First-principles data

(010)-oriented monoclinic Cd3Se2S surface (Cc), Cd2SeS-terminated, with Cd2Se2 beneath, from the bulk band edges; DFT-HSE06; electron affinity 4.66 eV
MgSO4·H2O (C2/c), Cl on O's site, site 4e at 0 0.88 0.25; DD-RSH-CAM; transition level (+/-) above Ev 6.18 eV; transition level (+/-) below Ec 4.61 eV
Ag0.254Pt0.746 (Fm-3m), chemically disordered alloy; DFT-r2SCAN; volume per atom 15.7 Å3/atom
ordered zinc-blende In0.5Ga0.5As, Br interstitial migration, q=-1; RPA+ on r²SCAN's orbitals (remark: not checked against measurements); migration energy within the (0 0 1) plane 1.00 eV
In2SiGeO7 (C2/m), chemically disordered alloy; DFT-HSE06; calculated band gap with SOC 4.26 eV; calculated minimum direct band gap 4.28 eV; calculated band gap bowing parameter 0.17 eV
(11-20)-oriented rhombohedral CaLaPS surface (R3m), CaLaPS-terminated, with CaLaPS beneath; r²SCAN+rVV10; energy of occupied surface states above the valence band maximum 0.36 eV; direction-averaged surface stress (tensile positive) 0.7 N/m
Bi2MoO6 (Pca21); DFT-r2SCAN; E_form -1.75 eV atom⁻¹
(11-2)-oriented triclinic C7H7LaN2O8 surface (P-1), terminated by H (out of H2O2), with HO (out of H2O), H (out of H2O), H, HO2 (out of H2O2) and H beneath; r²SCAN+rVV10; energy of occupied surface states above the valence band maximum 0.29 eV; direction-averaged surface stress (tensile positive) 0.2 N/m
4H-SiC, Mo replacing C, 2b site (1/3, 2/3, 0.44); DD-RSH-CAM (remark: further charges may be stable); acceptor level (0/-) above Ev 3.16 eV; acceptor level (0/-) below Ec 0.20 eV
monoclinic TeSeO4 (Cc), O vacancy, position 4a, x/a = 0.5, y/b = 0.25, z/c = 0.82; r²SCAN with HSE06 band edges; number of singly occupied orbitals in the +2 charge state 0.00; number of singly occupied orbitals in the +1 charge state 1; number of singly occupied orbitals in the 0 charge state 0.00; number of singly occupied orbitals in the -1 charge state 1; number of singly occupied orbitals in the -2 charge state 0.00
rhombohedral ReCl3 (R-3m); r²SCAN+rVV10; electron affinity EEA of the free-standing monolayer 5.50 eV; out-of-plane distance between a layer's outermost nuclei 6.86 Å; layer strain upon isolation from the bulk -0.5 %; center-to-center distance between adjacent layers in the bulk 6.77 Å; minimum interlayer atom–atom distance 3.51 Å
rhombohedral Ti2Ru3As2 (R3m), Te replacing As, 3a position (0, 0, 0.74), optimal growth conditions for forming this defect; r²SCAN with HSE06 band edges (remark: further charges may be stable); defect formation energy at mid-gap 0.90 eV
orthorhombic AgAlTeSe (I2_12_12_1), Al vacancy, under the most favorable growth conditions for the defect; r²SCAN+rVV10 with HSE06 band edges; formation energy E_f of the defect with charge +3 for a Fermi level at the top of the valence band 2.07 eV; formation energy E_f of the defect with charge +2 for a Fermi level at the top of the valence band 2.56 eV; formation energy E_f of the defect with charge -1 for a Fermi level at the top of the valence band 2.87 eV; formation energy E_f of the defect with charge -2 for a Fermi level at the top of the valence band 4.04 eV; formation energy E_f of the defect with charge -3 for a Fermi level at the top of the valence band 5.77 eV
bixbyite In2O3 (Ia-3), B replacing O; r²SCAN with HSE06 band edges (remark: further charges may be stable); donor level (+/0) below Ec 0.03 eV
(010)-oriented orthorhombic Cd3SeS2 surface (Fdd2), Cd2SeS-terminated, with Cd beneath; r²SCAN+rVV10; outward relaxation of surface Cd atoms relative to the slab center -0.48 Å; outward relaxation of surface Se atoms relative to the slab center 0.25 Å; outward relaxation of surface S atoms relative to the slab center 0.13 Å
CuGa2O(SeO3)3 (Pmna), (001) surface, ending in O over Se; DFT-r2SCAN; outward relaxation of surface O atoms relative to the slab center -0.17 Å